DFT results

| Formula | Symmetry | Case | Functional | Remark | Result |
|---|---|---|---|---|---|
| ordered Ir2Si0.5Ge0.5 | Pmc2_1, no. 26 | (1+1) SL | PET-OMat-S (machine-learned potential) | - | elastic Debye temperature 322.4 K |
| ordered WSi0.5Ge1.5 | Amm2, no. 38 | - | HSE | - | formation energy -0.03 eV/atom |
| rhenium molybdenum boride (ReMoB2) | P2/c, no. 13 | (2+2) SL | TM | doubtful: it includes the strain energy of another functional's geometry | formation energy -0.38 eV/atom |
| TiMnV4Mo2 intermetallic | Pmmn, no. 59 | (2+2) SL | r²SCAN | - | density 7.459 g/cm³; mean distance to the nearest neighbour 2.523 Å; lattice constant a 3.017 Å; lattice constant b 4.382 Å; lattice constant c 16.79 Å; mean distance from Ti to its 14 nearest neighbours 2.840 Å |